First-principles data

Q: What does DFT (r2SCAN) give for As substituting for Si at the coincidence interface of tetragonal WSi2(110) with Si-terminated 3C-SiC(111) (one solute atom per 0.71 nm², matched at 4:9 surface cells, rotated by 0.2°, SiC strained by -1.7% and -2.5%) (remark: not checked against measurements; an idealized interface, with no sites tried inside the SiC)?
A: The free-surface segregation energy from a substitutional site in bulk WSi2 (negative if bound) (solute on the WSi2 fracture surface) is -1.31 eV.

Task: estimate the DFT (r2SCAN) result for substitutional Cu on W sites at the WSi₂(110)/TiN(111) interface (tetragonal WSi₂, Ti-terminated TiN) (one solute atom per 0.71 nm², matched at 4:9 surface cells, rotated by 0.2°, TiN strained by 1.2% and 0.4%) (remark: not checked against measurements; an idealized interface, with no sites tried inside the TiN; the conductor would break within itself first).
Answer: free-surface segregation energy from a substitutional site in bulk WSi2 (negative if bound) (solute on the WSi2 fracture surface) -3.25 eV